Simulation summary

r2SCAN gives monoclinic AlTlP4O12 (space group C2/m) an energy of formation of -2.40 eV/atom.
r2SCAN+rVV10 gives Ca2ZnBi2 (space group Ibam) a plasma frequency of 0.95 eV, a rms Fermi velocity of 3.93 ×10⁵ m/s, a resistivity times mean free path of 218 ×10⁻¹⁶ Ω m², a lowest plasma frequency of 0.91 eV, a highest plasma frequency of 1.02 eV and a resistivity times mean free path along best axis of 194 ×10⁻¹⁶ Ω m².
r2SCAN gives hexagonal Sn2Ni4LaCa (space group P-6m2) a mean Bader basin volume (Ca) of 14.7 Å³, a mean Bader basin volume (La) of 23.2 Å³, a mean Bader basin volume (Ni) of 17.6 Å³ and a mean Bader basin volume (Sn) of 25.4 Å³.
r2SCAN gives Y4CoPt (space group C2/c) a sizes of spin moments (with spin-orbit coupling, Y) of 0.15 μB and a sizes of spin moments (with spin-orbit coupling, Co) of 1.14 μB.
r2SCAN predicts that monoclinic PdFe3As4 (space group Pm) has a mean Bader charge (Fe) of 0.52 e, a mean Bader charge (Pd) of -0.11 e and a mean Bader charge (As) of -0.37 e.
r2SCAN gives Y3Cu2Al9 (space group Immm) an energy of formation of -0.46 eV/atom.
r2SCAN+rVV10 predicts that trigonal Mg2SrRb3Cl9 (space group P-3m1) has a mean electron mass of 0.40 m_e.
r2SCAN predicts that orthorhombic IrSbTe (space group Pca21) has an energy of formation of -0.48 eV/atom.
r2SCAN predicts that tetragonal Be2Na4K2O5 (space group P42/mnm) has a bulk over shear modulus of 3.07, a longitudinal sound speed of 5.83 km/s, a transverse sound speed of 2.78 km/s, a mean sound speed of 3.12 km/s, a Debye temperature of 391 K and a minimum lattice thermal conductivity of 1.1 W/(m K).
r2SCAN+rVV10 predicts that tetragonal AlInCu2Te4 (space group I-42m) has a field gradient Vzz (Te) of -22.9 ×10²¹ V/m² and a field gradient's asymmetry (Te) of 0.75.
r2SCAN predicts that Pb3Cd3(BO3)4 (space group P63/m) has a volume of 13.9 Å³/atom.
r2SCAN gives Mg2RhB6 (space group Pbam) a sunlight absorbed by an opaque piece of 58 %, a daylight through a 10 nm film of 29 %, a width of hyperbolic range of 0.00 eV and a mean interband ε2 from 800 to 2500 nm of 6.9.